DFT results

monoclinic zirconium(IV) oxide (space group P21/c), complex formed by Ta substituting for Zr and an O vacancy defect, charge 0, spin 1/2, on the O site with 4 Zr at a mean 2.21 Å, about C1 symmetry, nucleus: Zr with 7 O at 2.05 to 2.27 Å, 3.42 Å from the atom with the most spin by PBEsol on HSE06 geometries (remark: hardly checked against measurements for such a metal; the isotropic part lacks core polarization) → axial ⁹¹Zr hyperfine coupling b (A∥ = a + 2b) 0.58 MHz